First-principles data

- monoclinic ZrO2 (space group P21/c), interstitial H next to interstitial H, charge -1, spin 1/2, about C1 symmetry, nucleus: Zr with 7 O at 2.05 to 2.28 Å, 5.72 Å from the atom with the most spin: r²SCAN on HSE06 geometries (remark: hardly checked against measurements for such a metal; this charge is never the stable one; the orbital term is left out, and may be large; the isotropic part lacks core polarization; in a test radical the isotropic part was over 25% off the all-electron value) ⁹¹Zr anisotropic hyperfine coupling constant b (A∥ = a + 2b) 0.35 MHz
- HfZrO4 (space group Pc), C on O's site, polar orthorhombic phase, Hf and Zr in alternate (001) planes, charge +1, spin 1/2, on the O site with 2 Hf and 2 Zr at a mean 2.19 Å, about C1 symmetry, nucleus: Zr with 7 O at 2.04 to 2.27 Å, 4.52 Å from the atom with the most spin: PBEsol on HSE06 geometries (remark: this charge is never the stable one; the isotropic part lacks core polarization) ⁹¹Zr anisotropic hyperfine coupling constant b (A∥ = a + 2b) -1.32 MHz